First-principles data

crystal & symmetry & system & method & remark & result \\
\hline
Ru interstitial in a-HfSiO$_{4}$ & - & charge +2, Fermi level at the gap centre, ⟨lowest-energy site⟩ averaged over the simulation cells & r2SCAN & not checked against measurements; a learned potential made the glass & solution energy (against bulk Ru) 3.15 eV; solution energy (against a free Ru atom) -3.13 eV \\
amorphous silicon oxycarbide with 9% C and no H (modelled as Si42C10O64) & - & one CH4 molecule, at one cell's lowest site, centred 3.44 Å from the nearest atom of the undisturbed glass, closest contact H to O 2.61 Å & r²SCAN on r²SCAN+rVV10 geometries & not checked against measurements; the glass is a bond-switching model & solution energy (from the free gas, negative if bound) -0.09 eV \\
Ni3Al & Pm-3m & Cl trapped at a vacancy of Al, Cl next to 12 Ni, including the vacancy's formation, Cl taken from HCl with release of H2, removed Al referred to the pure element & r²SCAN+rVV10 on rescaled r²SCAN geometries & not checked against measurements; run without spin, though r2SCAN would give the crystal moments & solution energy (without zero-point energy) 4.98 eV; solution energy (with zero-point energy from r2SCAN) 4.96 eV \\
an extra Al atom in amorphous Na2Si2O5 & - & charge +1, Fermi level at mid-gap, mean over cells' lowest sites & HSE06 on r²SCAN geometries & not checked against measurements; a learned potential made the glass; charge or spin leaves the guest in some cells; an electronic state is unsure & solution energy (against a free Al atom) -4.70 eV \\
cubic TiN (titanium nitride) & No. 225 & O bound to the N vacancy, O coordination: 6 Ti, incl. E$_{f}$(V_N) vs. elemental N, O source: H$_{2}$O, H$_{2}$ released & r²SCAN+rVV10 on rescaled r²SCAN geometries & not checked against measurements & solution energy (without zero-point energy) 0.91 eV; solution energy (with zero-point energy from r2SCAN) 0.68 eV \\
PSG with a cation fraction P/(P + Si) of 1/9 (model Si$_{32}$P$_{4}$O$_{74}$) & - & one Ar atom, lowest-energy site in one cell, centered 3.31 Å from the nearest atom of the pristine glass, shortest contact Ar–O 3.32 Å & r²SCAN on r²SCAN+rVV10 geometries & not checked against measurements; the glass is a bond-switching model & solution energy (from the free gas, negative if bound) -0.09 eV \\
cubic TaC (tantalum carbide) & No. 225 & Ni-for-Ta substitution ($\mathrm{Ni_{Ta}}$), chemical potentials bounded by the elemental phases or spontaneous vacancy formation, competing compounds not considered & r2SCAN & not checked against measurements & solution energy (Ta-rich, Ni from bulk Ni) 2.69 eV; solution energy (C-rich, Ni from bulk Ni) 2.06 eV \\
amorphous ZrO$_{2}$ network & - & one N2 molecule, lowest-energy site in one cell, centered 0.74 Å from the nearest atom of the pristine glass, shortest contact N–Zr 2.43 Å & r²SCAN+rVV10 & not checked against measurements; a learned potential made the glass; bonds of the glass change; for the intact gas, which may also react with the glass & solution energy (from the free gas, negative if bound) 1.59 eV; zero-point correction to the solution energy 0.08 eV \\